First-principles data

1. orthorhombic CuLi₂O₂ (010) (space group Immm), 7.4 Å thick film: WC (remark: doubtful: it includes the strain energy of another functional's geometry) surface energy 0.54 J/m²